First-principles data

1. gas-phase dissociation Rh(acac)(cod) → Rh(acac) + cod, acac: acetylacetonato, cod: 1,5-cyclooctadiene: ωB97M-V//ωB97X-D3(BJ) (remark: not checked against measurements; a ground state's spin is unsure; spin-contaminated) bond dissociation energy at 0 K 3.57 eV
2. bond scission in a free TiF(OH)₂ molecule to form TiF(OH) and OH: ωB97M-V//ωB97X-D3(BJ) (remark: not checked against measurements) bond dissociation energy at 0 K 5.11 eV
3. bond scission in a free W(CO)₃(PH₃) molecule to form W(CO)₂(PH₃) and CO: r2SCAN-D4//ωB97X-D3(BJ) (remark: not checked against measurements) bond dissociation energy at 0 K 2.62 eV
4. bond scission in a free SnH(NH₂)₂ molecule to form SnH(NH₂) and NH₂: B2GP-PLYP-D3(BJ)//ωB97X-D3(BJ) (remark: not checked against measurements) bond dissociation energy at 0 K 1.51 eV
5. gas-phase dissociation BBr3(py) → BBr2(py) + Br, py: pyridine: ωB97M-V//ωB97X-D3(BJ) (remark: not checked against measurements) bond dissociation energy at 0 K 2.94 eV
6. SFCl → SF + Cl (gas phase): r2SCAN-D4//ωB97X-D3(BJ) (remark: not checked against measurements) bond dissociation energy at 0 K 2.86 eV
7. gas-phase dissociation GeHMe2 → GeMe2 + H: B2GP-PLYP-D3(BJ)//ωB97X-D3(BJ) (remark: not checked against measurements; a structure keeps a stray imaginary mode) bond dissociation energy at 0 K 2.25 eV
8. bond scission in a free AlCl(NCO) molecule to form AlCl and NCO: B2GP-PLYP-D3(BJ)//ωB97X-D3(BJ) (remark: not checked against measurements) bond dissociation energy at 0 K 3.30 eV